Calculated properties

Calculations on Al₂In (P-3m1) with LDA yield a density of states within about 0.2 eV of the Fermi energy of 0.424 states/eV per atom and a mean magnitude of the group velocity on the Fermi surface of 12.93 10⁵ m/s.
Calculations on LuRu3C (Pm-3m) (+1.2% biaxial strain in the (110) plane) with PBEsol yield a density of states within about 0.2 eV of the Fermi energy of 0.754 states/eV per atom, an energy relative to the unstrained structure of 5.656 meV per atom and a direction-averaged in-plane stress σip (positive for tension) of 5.523 GPa.
With LAK, we obtain for Al₂RuRh (P4/mmm) a density of states within about 0.2 eV of the Fermi energy of 0.308 states/eV per atom and a mean magnitude of the group velocity on the Fermi surface of 7.372 10⁵ m/s.
Calculations on a 2D sheet of FeSe (biaxial strain ε∥ = +1.6%) with PBEsol (remark: doubtful) yield a density of states within about 0.2 eV of the Fermi energy of 0.648 states/eV per atom, an energy relative to the unstrained structure of 3.572 meV per atom and an average in-plane stress σ2D (+ tensile, − compressive) of 1.320 N/m.